First-principles data

LC-ωPBE predicts that a Si dangling bond (backed by two Si and one Ge, a centre of the Pb family) near the interface of SiO2/Si0.75Ge0.25(001) strained to Si (0.9 Å into the Si0.75Ge0.25 from interface 1, total charge 0, reaction: Si• + NH3 → Si-NH2 + H) (remark: one path at one site in one model; the bonds that change differ from those named; the released atom ends up bonded, not free; may include a change elsewhere in the stack; the products have a lower arrangement; not checked against measurements) has a final-state energy, E_FS, with the bare neutral dangling bond and NH3 in the gas phase as the energy zero of 0.15 eV.